According to DFT (r2SCAN), a slab cut parallel to the (100) plane of GaCo3 (about 7 Å thick) has a magnetic moment per atom of 1.3 μB/atom. At the DFT (r2SCAN) level, monoclinic Al2In2ScN5 (space group #8) shows an electron effective mass of 0.28 m0. According to EAM (force field), a (100)-oriented tetragonal Zr5Mg4 surface (space group #139) (4.7 Å film) has a surface formation energy of 1.4 J m⁻². According to DFT (r2SCAN), Sn substituting for Si in Ba5Ga5Si (space group P-6m2) (1 in 4) has a substitution energy E_sub of -1.2 eV. According to DFT-PBEsol, a neutral vacancy on the Sr sublattice in tetragonal IrSr2N2 (space group #139) (25-atom cell, from the pure elements) has a formation energy of 3.2 eV. At the DFT (r2SCAN) level, the (100) surface of SrPdSb (space group I41md) (11.2 Å film) shows an average distance from each atom to its closest neighbor of 2.831 angstrom, a film thickness (nucleus to nucleus) of 9.557 angstrom and a shortest interatomic contact of 2.566 angstrom. According to DFT (r2SCAN), Hg substituting for Al (next to 3 Al and 8 Cu) in η2-CuAl (10% Hg) has a unit-cell edge length a of 12.09 angstrom, a lattice constant b of 4.127 angstrom, a unit-cell edge length c of 6.872 angstrom, a mean distance between the dopant and its 11 nearest neighbours of 2.757 angstrom and a per-atom volume change ΔV/V_0 of 2.501 %. At the r2SCAN+D3(BJ) level, a two-dimensional (2D) nanosheet of monoclinic thiodithiazyl dichloride (N2S3Cl2) (space group #4) (1 layer) (remark: doubtful) shows an ionization potential of 6.3 eV. According to BEEF-vdW, L21 SnNi2Zr has an enthalpy of formation of -0.5 eV per atom. At the SevenNet-0 (machine-learned potential) level, La2CuNiRu2Ge4 (space group C222) shows an atomic volume of 19 A^3/atom. At the DFT (r2SCAN) level, As substituting for S (site 2 of 4) in monoclinic SnCdAg2S4 (space group #6) (1 in 16) shows a unit-cell edge length a of 6.778 angstrom, a lattice constant b of 4.017 angstrom, a unit-cell edge length c of 7.304 angstrom, a mean distance between the dopant and its 4 nearest neighbours of 2.594 angstrom and a per-atom volume change ΔV/V_0 of 0.152 %. At the DFT (r2SCAN) level, the (110) surface of Ta5Mo4Co (space group P4/mmm) (9.0 Å film) shows a DOS within ~0.2 eV of E_F of 0.800 states/eV per atom. According to DFT (r2SCAN), a (10-10)-oriented rhombohedral Al4NiRh2Ir surface (space group #166) (6.0 Å film) has an average distance from each atom to its closest neighbor of 2.452 angstrom, a film thickness (nucleus to nucleus) of 4.782 angstrom and a shortest interatomic contact of 2.315 angstrom. At the PBE0 level, As substituting for Se (next to 1 Cu and 1 Nb) in monoclinic NbCu2KSe4 (space group #6) (1 in 16) shows a calculated HOMO-LUMO gap of 1.698 eV, a total spin moment m_s of the cell of 1 μ_B and a maximum site-projected spin moment of 0.307 μ_B. At the DFT (r2SCAN) level, Ca substituting for Mo in cubic MoBaO3 (1 in 8) (remark: doubtful) shows a substitution energy E_sub of -2.4 eV. At the DFT-PBEsol level, a neutral vacancy on the Al sublattice in tetragonal Al2Pd5La (space group #139) (32-atom cell, from the pure elements) (remark: doubtful) shows a formation energy of 2.6 eV.